r2SCAN+U run on lithium nickel borate [C2/c] finished: bulk modulus B = 107 GPa
r²SCAN run on hexagonal ScRuSi finished: modulus of rigidity = 108 GPa, Young's modulus (Y) = 267 GPa
r2SCANh run on Sr3GeO5 [I4cm] finished: net magnetic moment μ = 0.00 Bohr magnetons per atom
r2SCAN+rVV10 run on K4Hf5O12(10-11) slab [P-3m1] (remark: about 0.7 eV more on a face of like energy) finished: electron affinity χ from a semilocal functional = 1.46 eV, ionisation potential from a semi-local functional = 5.16 eV